Within transition-state theory with Eckart tunneling on ωB97M-V//ωB97X-D3(BJ), the gas-phase protolysis Rh(cod)Cp + HI → Rh(cod)I + CpH (cod: 1,5-cyclooctadiene) (remark: this method missed its lab check on rates) is found to have a base-10 logarithm of the limiting high-pressure rate constant k∞ in cm³ molecule⁻¹ s⁻¹ at 100 °C of -22.0, a base-10 logarithm of the limiting high-pressure rate constant k∞ in cm³ molecule⁻¹ s⁻¹ at 200 °C of -20.3, a base-10 logarithm of the limiting high-pressure rate constant k∞ in cm³ molecule⁻¹ s⁻¹ at 300 °C of -19.1 and a base-10 logarithm of the limiting high-pressure rate constant k∞ in cm³ molecule⁻¹ s⁻¹ at 400 °C of -18.3. anatase TiO2 with 1 Ga for Ti and 1 P for Ti in 8 formula units (lowest arrangement found, stress-free, space group P1) was studied in r²SCAN+rVV10 (remark: not checked against measurements), where its avg. bond distance for Ti equals 1.917 angstrom, its shortest nearest-neighbour bond length at Ti sites equals 1.765 angstrom, its effective CN of Ti atoms equals 5.3, its max. Ti displacement from ideal site equals 0.26 angstrom, its avg. bond distance for Ga equals 1.844 angstrom and its shortest nearest-neighbour bond length at Ga sites equals 1.778 angstrom. Within scalar-relativistic LDA, an isolated pair of neutral O atoms (lowest electronic state found, relative to the separate atoms) (remark: not checked against measurements) is found to have an interatomic potential at 0.07 Å of 8405.7 eV, an interatomic potential at 0.1 Å of 5015.4 eV, an interatomic potential at 0.125 Å of 3517.8 eV, an interatomic potential at 0.15 Å of 2576.4 eV, an interatomic potential at 0.2 Å of 1519.5 eV and an interatomic potential at 0.25 Å of 989.4 eV. Within r²SCAN+rVV10, one Cl2 molecule in densified non-crystalline SiO₂ (remark: not checked against measurements; the glass is a bond-switching model; for the intact gas, which may also react with the glass; in some cells a lower path may be missing) is found to have a median of ETS − E_gas for permeation over 5 cells (TS: highest point of the easiest path through the glass, gas: free-gas reference state) of 3.25 eV, a ZPE-corrected permeation barrier (highest point on the lowest-barrier path through the glass, relative to the free gas, median of 5 cells) of 3.30 eV, a median of ETS − E_min for diffusion over 5 cells (TS: highest point of the easiest path through the glass, min: lowest-energy site) of 2.99 eV and a median ZPE-corrected diffusion barrier over 5 cells, from the most stable site to the highest point of the easiest path through the amorphous network of 3.00 eV.